According to HISS, a Ge_N center in wurtzite GaN (net spin 2 μB at charge +3 and 3 μB at charge +2) (remark: one charge is never the lowest (negative U); the same atoms are lower as another defect; the spin is unsure) has a mass-weighted displacement ΔQ between charge states +3 and +2 of 8.20 amu^½ Å and a maximum atomic displacement between charge states +3 and +2 of 0.71 angstrom.
At the HSE06 level, interstitial H near the interface of SiO2 on Si(001) under 1.5% biaxial compression (5.7 Å into the amorphous SiO2 from interface 1, bonded to 1 O at charge +1, bonded to 1 Si at charge -1) (remark: one site in one model; a metastable level; this method missed its lab check; includes rebonding) shows a mass-weighted displacement ΔQ between charge states 0 and -1 of 5.1 amu^½ Å.
According to HSE06, a Pt_Hf center in HfZrO4 in Pc (net spin 1 μB at charge -1 and 0 μB at charge -2, in a metastable form at charge -2) has a mass-weighted displacement ΔQ between charge states -1 and -2 of 4.04 amu^½ Å and a maximum atomic displacement between charge states -1 and -2 of 0.63 angstrom.
At the HISS level, a P_O center in low quartz (SiO2) (net spin 1 μB at charge 0 and 0 μB at charge -1) shows a mass-weighted displacement ΔQ between charge states 0 and -1 of 1.78 amu^½ Å and a maximum atomic displacement between charge states 0 and -1 of 0.12 angstrom.
At the HSE06 level, Si on N's site in wurtzite AlN in P63mc (net spin 3 μB at charge +2 and 2 μB at charge +1) (remark: the spin is unsure) shows a mass-weighted displacement ΔQ between charge states +2 and +1 of 1.49 amu^½ Å and a maximum atomic displacement between charge states +2 and +1 of 0.14 angstrom.
At the HSE06 level, an O vacancy near the interface of HfO2/SiO2 on Si(001) (1.1 Å into the amorphous HfO2 from interface 2, the first interface of SiO2 with HfO2, at a site bonded to 3 Hf) (remark: one site in one model; not converged with the cell's size; a lower structure may be missing; this method missed its lab check; includes rebonding) shows a mass-weighted displacement ΔQ between charge states +2 and 0 of 17.1 amu^½ Å.
According to DD-r2SCAN, a Mn_Ga center in InGaZnO4 in P2/m (with its cations ordered, net spin 4 μB at charge 0 and 5 μB at charge -1) has a mass-weighted displacement ΔQ between charge states 0 and -1 of 2.67 amu^½ Å and a maximum atomic displacement between charge states 0 and -1 of 0.25 angstrom.
At the HISS level, a Mg_Si center in β-Si3N4 in P6_3/m (net spin 2 μB at charge 0 and 1 μB at charge -1) shows a mass-weighted displacement ΔQ between charge states 0 and -1 of 1.14 amu^½ Å and a maximum atomic displacement between charge states 0 and -1 of 0.10 angstrom.
At the r2SCAN level, a Mg_Si center in diamond cubic Si (net spin 1 μB at charge -1 and 0 μB at charge -2) shows a mass-weighted displacement ΔQ between charge states -1 and -2 of 1.19 amu^½ Å and a maximum atomic displacement between charge states -1 and -2 of 0.12 angstrom.
At the DD-r2SCAN level, the H_i-H_i associate in monoclinic HfO2 (net spin 0 μB at charge +2 and 1 μB at charge +1) (remark: one charge is never the lowest (negative U); the pair isn't bound at some charges) shows a mass-weighted displacement ΔQ between charge states +2 and +1 of 2.41 amu^½ Å and a maximum atomic displacement between charge states +2 and +1 of 0.20 angstrom.
At the HISS level, an Ag_i center in 4H-SiC (net spin 1 μB at charge 0 and 0 μB at charge -1, in a metastable form at charge -1) (remark: one charge is never the lowest (negative U)) shows a mass-weighted displacement ΔQ between charge states 0 and -1 of 1.53 amu^½ Å and a maximum atomic displacement between charge states 0 and -1 of 0.11 angstrom.
According to HSE06, a V_In center in bixbyite In2O3 (on the In site with 6 O neighbours at a mean 2.19 Å, net spin 1 μB at charge 0 and 0 μB at charge -1) (remark: one charge is never the lowest (negative U)) has a mass-weighted displacement ΔQ between charge states 0 and -1 of 3.46 amu^½ Å and a maximum atomic displacement between charge states 0 and -1 of 0.13 angstrom.
According to HSE06, V_O near the m-HfO2(001)/a-SiO2 interface (2.5 Å into the monoclinic HfO2 from interface 1, at a site bonded to 4 Hf) (remark: one site in one model; this method missed its lab check; includes rebonding) has a mass-weighted displacement ΔQ between charge states +2 and 0 of 13.0 amu^½ Å.
At the HSE06 level, an Os_Ge center in diamond-cubic Ge (net spin 0 μB at charge 0 and 1 μB at charge -1) shows a mass-weighted displacement ΔQ between charge states 0 and -1 of 2.73 amu^½ Å and a maximum atomic displacement between charge states 0 and -1 of 0.12 angstrom.
According to HSE06, interstitial H near the interface of amorphous Al2O3 on amorphous InGa3Zn2O8 (5.7 Å into the amorphous Al2O3 from interface 2, bonded to 1 O at charge +1, bonded to 2 Al at charge -1) (remark: one site in one model; one charge is only metastable; this method missed its lab check; includes rebonding) has a mass-weighted displacement ΔQ between charge states +1 and 0 of 5.4 amu^½ Å.
According to HISS, a N_O center in beta-Ga2O3 (on the O site with 3 Ga neighbours at a mean 1.91 Å, net spin 1 μB at charge +2 and 0 μB at charge +1, in a metastable form at charge +1) has a mass-weighted displacement ΔQ between charge states +2 and +1 of 4.76 amu^½ Å and a maximum atomic displacement between charge states +2 and +1 of 0.46 angstrom.